Computed values

r2SCAN run on CeAu4Si2 (No. 65) finished: nearest neighbours (Si–Si) = 2.38 Å, nearest neighbours (Au–Si) = 2.49 Å, nearest neighbours (Ce–Au) = 3.24 Å